Relaxed structures from a DFT study of H2O adsorbed on Ir(211) precovered with 9.1 O per nm²

They can include metastable forms and reference structures, such as a clean host or a free molecule. Learned potentials proposed many of the starting structures, and made any amorphous part.

A slab (H2Ir72O11), relaxed in rev-vdW-DF2 with the first 36 atoms held:
85
Lattice="10.5678 0 0 -2.1136 10.3543 0 0 0 22.5" pbc="T T F"
Ir 9.511 0.863 6
Ir 7.397 2.589 6
Ir 5.284 4.314 6
Ir 3.17 6.04 6
Ir 1.057 7.766 6
Ir -1.057 9.492 6
Ir 3.523 0 6.788
Ir 1.409 1.726 6.788
Ir -0.705 3.451 6.788
Ir 7.75 5.177 6.788
Ir 5.636 6.903 6.788
Ir 3.523 8.629 6.788
Ir 5.988 0.863 7.575
Ir 3.875 2.589 7.575
Ir 1.761 4.314 7.575
Ir -0.352 6.04 7.575
Ir 8.102 7.766 7.575
Ir 5.988 9.492 7.575
Ir 0 0 8.363
Ir 8.454 1.726 8.363
Ir 6.341 3.451 8.363
Ir 4.227 5.177 8.363
Ir 2.114 6.903 8.363
Ir 0 8.629 8.363
Ir 2.466 0.863 9.151
Ir 0.352 2.589 9.151
Ir 8.806 4.314 9.151
Ir 6.693 6.04 9.151
Ir 4.579 7.766 9.151
Ir 2.466 9.492 9.151
Ir 7.045 0 9.938
Ir 4.932 1.726 9.938
Ir 2.818 3.451 9.938
Ir 0.705 5.177 9.938
Ir -1.409 6.903 9.938
Ir 7.045 8.629 9.938
Ir 9.51 0.852 10.683
Ir 7.381 2.589 10.698
Ir 5.272 4.299 10.727
Ir 3.145 6.026 10.726
Ir 1.05 7.752 10.696
Ir -1.056 9.463 10.711
Ir 7.75 5.187 11.432
Ir 1.403 1.703 11.503
Ir 9.857 3.414 11.502
Ir 5.635 6.89 11.451
Ir 3.493 8.622 11.521
Ir 1.392 10.342 11.472
Ir 5.998 0.876 12.298
Ir 3.881 2.609 12.279
Ir 1.759 4.308 12.308
Ir -0.367 6.008 12.291
Ir 8.094 7.752 12.303
Ir 5.989 9.493 12.278
Ir 0.022 -0.001 13.046
Ir 8.473 1.699 13.024
Ir 2.106 6.83 13.117
Ir -0.083 8.617 13.137
Ir 6.318 3.402 13.168
Ir 4.192 5.182 13.151
Ir 2.421 0.844 13.838
Ir 0.321 2.546 13.834
Ir 8.784 4.297 13.76
Ir 4.627 7.817 13.806
Ir 6.692 6.026 13.877
Ir 2.575 9.587 13.931
O 1.36 8.086 14.502
Ir 7.178 0.004 14.639
Ir 4.883 1.802 14.659
Ir 2.749 3.484 14.667
Ir 0.638 5.097 14.671
Ir 9.107 6.904 14.685
Ir 7.169 8.715 14.658
O 7.091 4.244 14.879
O 4.865 6.127 14.871
O 3.616 0.257 15.356
O 6.379 1.265 15.822
H 9.745 1.114 15.925
O -0.125 1.846 15.884
O 4.158 3.069 15.916
O 6.549 10.138 15.888
O -0.281 6.147 16.01
O 1.795 4.427 16.068
O 8.274 7.993 16.055
H -0.415 2.569 16.474

A slab (H2Ir72O11), relaxed in rev-vdW-DF2 with the first 36 atoms held:
85
Lattice="10.5678 0 0 -2.1136 10.3543 0 0 0 22.5" pbc="T T F"
Ir 9.511 0.863 6
Ir 7.397 2.589 6
Ir 5.284 4.314 6
Ir 3.17 6.04 6
Ir 1.057 7.766 6
Ir -1.057 9.492 6
Ir 3.523 0 6.788
Ir 1.409 1.726 6.788
Ir -0.705 3.451 6.788
Ir 7.75 5.177 6.788
Ir 5.636 6.903 6.788
Ir 3.523 8.629 6.788
Ir 5.988 0.863 7.575
Ir 3.875 2.589 7.575
Ir 1.761 4.314 7.575
Ir -0.352 6.04 7.575
Ir 8.102 7.766 7.575
Ir 5.988 9.492 7.575
Ir 0 0 8.363
Ir 8.454 1.726 8.363
Ir 6.341 3.451 8.363
Ir 4.227 5.177 8.363
Ir 2.114 6.903 8.363
Ir 0 8.629 8.363
Ir 2.466 0.863 9.151
Ir 0.352 2.589 9.151
Ir 8.806 4.314 9.151
Ir 6.693 6.04 9.151
Ir 4.579 7.766 9.151
Ir 2.466 9.492 9.151
Ir 7.045 0 9.938
Ir 4.932 1.726 9.938
Ir 2.818 3.451 9.938
Ir 0.705 5.177 9.938
Ir -1.409 6.903 9.938
Ir 7.045 8.629 9.938
Ir 9.502 0.858 10.689
Ir 7.386 2.576 10.686
Ir 5.263 4.307 10.71
Ir 3.156 6.02 10.717
Ir 1.046 7.753 10.724
Ir -1.058 9.469 10.708
Ir 3.525 0.011 11.437
Ir 1.377 1.715 11.498
Ir 9.849 3.438 11.515
Ir 7.741 5.154 11.475
Ir 5.641 6.885 11.484
Ir 3.516 8.626 11.469
Ir 5.978 0.848 12.302
Ir 3.864 2.595 12.292
Ir 1.759 4.319 12.318
Ir -0.333 6.057 12.287
Ir 8.11 7.768 12.282
Ir 5.977 9.478 12.304
Ir 10.542 0.008 13.028
Ir 8.451 1.74 13.045
Ir 6.34 3.409 13.047
Ir 4.221 5.128 13.137
Ir 2.077 6.871 13.146
Ir -0.062 8.605 13.188
Ir 2.465 0.865 13.762
Ir 0.314 2.556 13.835
Ir 8.769 4.266 13.823
Ir 6.715 6.023 13.861
Ir 4.641 7.821 13.915
Ir 2.475 9.541 13.888
Ir 7.124 0.143 14.663
Ir 5.006 1.795 14.669
Ir 2.774 3.403 14.666
Ir 0.71 5.112 14.668
Ir 9.154 6.885 14.667
Ir 7.109 8.781 14.669
O 4.936 6.026 14.84
O 2.84 7.779 14.822
O 0.654 9.559 14.874
O 7.909 5.261 15.353
H 9.739 1.129 15.928
O -0.109 1.843 15.882
O -0.002 6.388 15.909
O 8.398 8.192 15.93
O 6.511 10.191 15.902
O 6.26 1.194 16.022
O 4.1 2.872 15.974
O 1.86 4.389 16.056
H -0.359 2.565 16.491

A slab (H2Ir72O11), relaxed in rev-vdW-DF2 with the first 36 atoms held:
85
Lattice="10.5678 0 0 -2.1136 10.3543 0 0 0 22.5" pbc="T T F"
Ir 9.511 0.863 6
Ir 7.397 2.589 6
Ir 5.284 4.314 6
Ir 3.17 6.04 6
Ir 1.057 7.766 6
Ir -1.057 9.492 6
Ir 3.523 0 6.788
Ir 1.409 1.726 6.788
Ir -0.705 3.451 6.788
Ir 7.75 5.177 6.788
Ir 5.636 6.903 6.788
Ir 3.523 8.629 6.788
Ir 5.988 0.863 7.575
Ir 3.875 2.589 7.575
Ir 1.761 4.314 7.575
Ir -0.352 6.04 7.575
Ir 8.102 7.766 7.575
Ir 5.988 9.492 7.575
Ir 0 0 8.363
Ir 8.454 1.726 8.363
Ir 6.341 3.451 8.363
Ir 4.227 5.177 8.363
Ir 2.114 6.903 8.363
Ir 0 8.629 8.363
Ir 2.466 0.863 9.151
Ir 0.352 2.589 9.151
Ir 8.806 4.314 9.151
Ir 6.693 6.04 9.151
Ir 4.579 7.766 9.151
Ir 2.466 9.492 9.151
Ir 7.045 0 9.938
Ir 4.932 1.726 9.938
Ir 2.818 3.451 9.938
Ir 0.705 5.177 9.938
Ir -1.409 6.903 9.938
Ir 7.045 8.629 9.938
Ir 9.503 0.85 10.691
Ir 7.383 2.587 10.715
Ir 5.278 4.296 10.715
Ir 3.143 6.034 10.708
Ir 1.046 7.749 10.701
Ir -1.055 9.466 10.708
Ir 7.748 5.184 11.423
Ir 1.406 1.707 11.507
Ir 9.863 3.43 11.49
Ir 5.618 6.887 11.499
Ir 3.494 8.616 11.514
Ir 1.397 10.326 11.499
Ir 6.005 0.888 12.3
Ir 3.88 2.608 12.278
Ir 1.756 4.304 12.301
Ir -0.369 6.009 12.292
Ir 8.088 7.764 12.295
Ir 6 9.5 12.265
Ir 0.025 0.01 13.054
Ir 8.471 1.706 13.051
Ir 4.21 5.218 13.078
Ir 2.134 6.796 13.119
Ir -0.112 8.623 13.116
Ir 6.312 3.439 13.173
Ir 2.455 0.857 13.822
Ir 0.344 2.555 13.831
Ir 8.777 4.291 13.773
Ir 6.663 6.045 13.804
Ir 4.643 7.753 13.857
Ir 2.605 9.617 14.026
O 1.342 8.099 14.425
Ir 7.247 0.066 14.639
Ir 4.873 1.867 14.678
Ir 2.809 3.575 14.663
Ir 0.631 5.114 14.678
Ir 9.124 6.878 14.68
Ir 7.171 8.673 14.652
O 7.042 4.347 14.883
O 3.579 0.333 15.394
O 3.879 8.743 15.39
O 6.392 1.371 15.781
H 9.801 1.085 15.903
O -0.101 1.855 15.872
O 4.18 3.146 15.944
O 6.638 10.131 15.864
O -0.34 6.073 16.045
O 8.296 7.975 16.042
O 1.852 4.522 16.051
H -0.448 2.567 16.446

A slab (H2Ir72O11), relaxed in rev-vdW-DF2 with the first 36 atoms held:
85
Lattice="10.5678 0 0 -2.1136 10.3543 0 0 0 22.5" pbc="T T F"
Ir 9.511 0.863 6
Ir 7.397 2.589 6
Ir 5.284 4.314 6
Ir 3.17 6.04 6
Ir 1.057 7.766 6
Ir -1.057 9.492 6
Ir 3.523 0 6.788
Ir 1.409 1.726 6.788
Ir -0.705 3.451 6.788
Ir 7.75 5.177 6.788
Ir 5.636 6.903 6.788
Ir 3.523 8.629 6.788
Ir 5.988 0.863 7.575
Ir 3.875 2.589 7.575
Ir 1.761 4.314 7.575
Ir -0.352 6.04 7.575
Ir 8.102 7.766 7.575
Ir 5.988 9.492 7.575
Ir 0 0 8.363
Ir 8.454 1.726 8.363
Ir 6.341 3.451 8.363
Ir 4.227 5.177 8.363
Ir 2.114 6.903 8.363
Ir 0 8.629 8.363
Ir 2.466 0.863 9.151
Ir 0.352 2.589 9.151
Ir 8.806 4.314 9.151
Ir 6.693 6.04 9.151
Ir 4.579 7.766 9.151
Ir 2.466 9.492 9.151
Ir 7.045 0 9.938
Ir 4.932 1.726 9.938
Ir 2.818 3.451 9.938
Ir 0.705 5.177 9.938
Ir -1.409 6.903 9.938
Ir 7.045 8.629 9.938
Ir 9.508 0.845 10.705
Ir 7.373 2.577 10.705
Ir 5.276 4.299 10.719
Ir 3.166 6.021 10.707
Ir 1.053 7.76 10.69
Ir -1.079 9.483 10.706
Ir 5.633 6.894 11.443
Ir 1.396 1.722 11.464
Ir 9.862 3.434 11.499
Ir 7.745 5.168 11.492
Ir 3.514 8.629 11.497
Ir 1.389 10.34 11.504
Ir 5.986 0.86 12.308
Ir 3.882 2.589 12.303
Ir 1.77 4.328 12.282
Ir -0.341 6.044 12.274
Ir 8.097 7.756 12.31
Ir 5.987 9.504 12.293
Ir 0.012 8.611 13.037
Ir 8.442 1.705 13.054
Ir 6.34 3.399 13.144
Ir 4.183 5.173 13.146
Ir 2.091 6.908 13.057
Ir 8.437 10.338 13.16
Ir 2.462 0.874 13.784
Ir 4.586 7.787 13.778
Ir 2.448 9.449 13.842
Ir 0.32 2.581 13.901
Ir 8.85 4.319 13.889
Ir 6.713 6.052 13.88
Ir 0.765 5.253 14.629
Ir 7.059 0.003 14.656
Ir 4.883 1.686 14.668
Ir 2.881 3.437 14.673
Ir -1.359 7.062 14.661
Ir 7.065 8.636 14.681
O 0.766 0.803 14.891
O 7.062 4.282 14.851
O 4.882 6.106 14.857
O -0.557 3.628 15.389
O 0.168 6.715 15.834
O 2.151 4.741 15.886
H 1.234 8.015 15.876
O 1.856 8.822 15.869
O 6.179 1.094 15.977
O 8.316 8.043 16.047
O 6.175 9.727 16.004
O 4.011 2.716 16.057
H 2.629 8.59 16.419

A slab (H2Ir72O11), relaxed in rev-vdW-DF2 with the first 36 atoms held:
85
Lattice="10.5678 0 0 -2.1136 10.3543 0 0 0 22.5" pbc="T T F"
Ir 9.511 0.863 6
Ir 7.397 2.589 6
Ir 5.284 4.314 6
Ir 3.17 6.04 6
Ir 1.057 7.766 6
Ir -1.057 9.492 6
Ir 3.523 0 6.788
Ir 1.409 1.726 6.788
Ir -0.705 3.451 6.788
Ir 7.75 5.177 6.788
Ir 5.636 6.903 6.788
Ir 3.523 8.629 6.788
Ir 5.988 0.863 7.575
Ir 3.875 2.589 7.575
Ir 1.761 4.314 7.575
Ir -0.352 6.04 7.575
Ir 8.102 7.766 7.575
Ir 5.988 9.492 7.575
Ir 0 0 8.363
Ir 8.454 1.726 8.363
Ir 6.341 3.451 8.363
Ir 4.227 5.177 8.363
Ir 2.114 6.903 8.363
Ir 0 8.629 8.363
Ir 2.466 0.863 9.151
Ir 0.352 2.589 9.151
Ir 8.806 4.314 9.151
Ir 6.693 6.04 9.151
Ir 4.579 7.766 9.151
Ir 2.466 9.492 9.151
Ir 7.045 0 9.938
Ir 4.932 1.726 9.938
Ir 2.818 3.451 9.938
Ir 0.705 5.177 9.938
Ir -1.409 6.903 9.938
Ir 7.045 8.629 9.938
Ir 9.505 0.851 10.733
Ir 7.388 2.569 10.706
Ir 5.275 4.303 10.689
Ir 3.148 6.032 10.715
Ir 1.051 7.746 10.702
Ir -1.079 9.481 10.706
Ir 1.413 1.738 11.448
Ir 9.854 3.438 11.458
Ir 7.73 5.169 11.508
Ir 5.616 6.892 11.485
Ir 3.524 8.612 11.478
Ir 1.403 10.331 11.493
Ir 5.988 0.867 12.301
Ir 3.876 2.587 12.286
Ir 1.754 4.312 12.303
Ir -0.354 6.047 12.3
Ir 8.107 7.781 12.277
Ir 6.005 9.506 12.299
Ir 8.408 1.709 13.145
Ir 6.317 3.48 13.072
Ir 4.226 5.14 13.057
Ir -0.007 8.623 13.056
Ir 2.096 6.884 13.154
Ir 8.435 10.303 13.193
Ir 2.489 0.862 13.786
Ir 8.787 4.363 13.803
Ir 6.681 5.991 13.842
Ir 2.449 9.524 13.808
Ir 0.371 2.592 13.866
Ir 4.575 7.723 13.864
Ir 6.993 0.058 14.67
Ir 4.94 1.745 14.663
Ir 2.864 3.532 14.667
Ir 0.742 5.173 14.677
Ir -1.35 6.913 14.659
Ir 7.069 8.582 14.662
O 9.094 2.668 14.838
O 0.782 0.813 14.876
O 2.751 7.824 14.874
O 5.806 6.982 15.35
O 8.504 8.163 15.926
O 6.246 9.862 15.886
O 6.144 1.119 16.039
O 4.162 2.939 15.958
O 1.941 4.517 16.045
O -0.06 6.345 15.987
O 0.669 9.451 16.514
H -0.301 9.35 16.581
H 1.013 8.567 16.74

A slab (Ir72O10), relaxed in rev-vdW-DF2 with the first 36 atoms held:
82
Lattice="10.5678 0 0 -2.1136 10.3543 0 0 0 22.5" pbc="T T F"
Ir 9.511 0.863 6
Ir 7.397 2.589 6
Ir 5.284 4.314 6
Ir 3.17 6.04 6
Ir 1.057 7.766 6
Ir -1.057 9.492 6
Ir 3.523 0 6.788
Ir 1.409 1.726 6.788
Ir -0.705 3.451 6.788
Ir 7.75 5.177 6.788
Ir 5.636 6.903 6.788
Ir 3.523 8.629 6.788
Ir 5.988 0.863 7.575
Ir 3.875 2.589 7.575
Ir 1.761 4.314 7.575
Ir -0.352 6.04 7.575
Ir 8.102 7.766 7.575
Ir 5.988 9.492 7.575
Ir 0 0 8.363
Ir 8.454 1.726 8.363
Ir 6.341 3.451 8.363
Ir 4.227 5.177 8.363
Ir 2.114 6.903 8.363
Ir 0 8.629 8.363
Ir 2.466 0.863 9.151
Ir 0.352 2.589 9.151
Ir 8.806 4.314 9.151
Ir 6.693 6.04 9.151
Ir 4.579 7.766 9.151
Ir 2.466 9.492 9.151
Ir 7.045 0 9.938
Ir 4.932 1.726 9.938
Ir 2.818 3.451 9.938
Ir 0.705 5.177 9.938
Ir -1.409 6.903 9.938
Ir 7.045 8.629 9.938
Ir 9.5 0.849 10.697
Ir 7.385 2.586 10.722
Ir 5.28 4.294 10.714
Ir 3.143 6.032 10.707
Ir 1.044 7.749 10.704
Ir -1.058 9.465 10.716
Ir 7.748 5.183 11.428
Ir 1.409 1.702 11.485
Ir 9.854 3.44 11.462
Ir 5.617 6.889 11.496
Ir 3.498 8.617 11.51
Ir 1.398 10.325 11.505
Ir 6.001 0.887 12.293
Ir 3.883 2.608 12.278
Ir 1.768 4.316 12.287
Ir -0.369 6.007 12.296
Ir 8.094 7.764 12.294
Ir 5.999 9.501 12.27
Ir 0.022 0.02 13.086
Ir 8.48 1.699 13.092
Ir 4.211 5.216 13.079
Ir 2.132 6.8 13.121
Ir -0.112 8.628 13.122
Ir 6.313 3.435 13.169
Ir 2.421 0.883 13.84
Ir 0.352 2.576 13.76
Ir 8.793 4.267 13.784
Ir 6.661 6.052 13.806
Ir 4.634 7.736 13.857
Ir 2.583 9.601 14.002
O 1.334 8.088 14.439
Ir 7.246 0.065 14.665
Ir 4.89 1.853 14.675
Ir 2.8 3.552 14.658
Ir 0.627 5.097 14.681
Ir 9.122 6.875 14.676
Ir 7.153 8.652 14.661
O 7.049 4.356 14.871
O 3.573 0.336 15.374
O 3.867 8.748 15.369
O 6.377 1.356 15.811
O 4.178 3.132 15.933
O 6.501 9.949 15.93
O 1.889 4.555 16.031
O -0.327 6.077 16.035
O 8.287 7.939 16.05
